Compound; System; Method; Remark; Shortest bond length W-F [Å]; Longest bond length W-F [Å]; Bond length W-Ta (to the surface) [Å]; Height above the adsorbate-free surface's top heavy atom [Å]
bare Ta(110); "W atom (in F4W; bonded to 4 F, and to Ta of the surface) of reacted WF6 (split into F4W (on Ta) and 2 × F (on Ta)), coverage 0.81 per nm²"; r2SCAN+rVV10; other products may be lower; 1.87; 2.02; 2.61; 2.2